formula	symmetry	method	remark	result
Co1 Gd1 O6 Sr3	R-3c, #167	HSE06	-	computed direct band gap 4.20 eV
C38H38O2	P-1, #2	r2SCAN+rVV10	-	hole mass along the a-axis 1.1 m0; hole effective mass perpendicular to the ac plane 13 m0
Ag1 Sn1 Tb1	P63mc, #186	HSE06	4f levels left out	computed band-gap energy 0.00 eV
Cu1 Na1 S2	Pnnm, #58	r2SCAN + SOC	-	energy separation of the spin-split valence bands 0.00 meV; VB spin-splitting coefficient α 0.00 eV Å; spin-orbit-induced spin splitting in the conduction band 0.00 meV; spin-splitting strength α in the conduction band 0.00 eV Å
Eu2InNbO6	P21/c	r2SCAN	-	nearest-neighbour bond length d(Nb–O) 2.01 Å; nearest-neighbour bond length d(In–O) 2.16 Å; nearest-neighbour bond length d(Eu–O) 2.45 Å
H1 S1 Y1	P-6m2, #187	r2SCAN	-	splitting of the top two valence bands 1.27 eV
CaCeAg2Cl8	P2/m	r2SCAN+rVV10	-	Ag 4d orbital occupancy per atom 9.9; mean energy of the filled silver 4d states measured from the valence band edge -1.91 eV; Ce 5d orbital occupancy per atom 1.9; Ce 4f orbital occupancy per atom 1.0; mean energy of the filled cerium 4f states measured from the valence band edge -1.81 eV; Cl 3p orbital occupancy per atom 5.5
Au1 Pt2 Zr1	I-4m2, #119	r2SCAN	-	avg. Bader vol. (Zr) 12.0 Å³; avg. Bader vol. (Pt) 18.7 Å³; avg. Bader vol. (Au) 18.0 Å³
As4 Hf2 Pd4 Zr1	Pm, #6	r2SCAN	-	Hf 5d projected DOS at the Fermi level (states/eV per Hf atom) 0.13; Zr 4d projected DOS at the Fermi level (states/eV per Zr atom) 0.18; Pd 4d projected DOS at the Fermi level (states/eV per Pd atom) 0.057; As 4s projected DOS at the Fermi level (states/eV per As atom) 0.004; As 4p projected DOS at the Fermi level (states/eV per As atom) 0.057
Rh3InSnSe2	R-3m	r2SCAN	-	interband contribution to ε_2 at 0.5 eV 28; interband contribution to ε_2 at 0.75 eV 27; interband contribution to ε_2 at 1 eV 23; interband contribution to ε_2 at 1.25 eV 33; interband contribution to ε_2 at 1.5 eV 28; interband contribution to ε_2 at 2 eV 16
La1 Pd2 Rh1 Sn3 Y2	Amm2, #38	r2SCAN	-	elastic stiffness constant C44 48.5 GPa; elastic stiffness constant C55 57.7 GPa; elastic stiffness constant C66 40.1 GPa
Ge6 La2 Sr1	P6/mmm, #191	r2SCAN	-	ρλ along the worst axis 18.0 ×10⁻¹⁶ Ω m²